Computed values

Crystal, Space group, Functional, Remark, Result
Zr6CN5, P2/m, DFT (PBEsol), -, calculated Eg 0.00 eV
WMoSe2Te2, P-6m2, rev-vdW-DF2, doubtful, conduction-band effective mass 0.48 m_e